Calculated properties

- Mg3 Ni1 O4 (Pm-3m, no. 221), temperature: 300: Boltzmann equation in PET-OMat, on a structure that the potential relaxed and DFT didn't mean relative phonon linewidth at room temperature (BTE, machine-learning potential) 1.21 %, coherence (tunnelling) conductivity normalised to total κ_L at room temperature (BTE, MLIP force constants) 2.28 %, fraction of the scattering of heat-carrying phonons arising from four-phonon (4ph) processes at room temperature in a Boltzmann transport calculation with a machine learning interatomic potential (MLIP) 8.0 %, cutoff MFP giving half of the total lattice thermal conductivity at room temperature by the BTE with a machine-learned force field 88.0 nm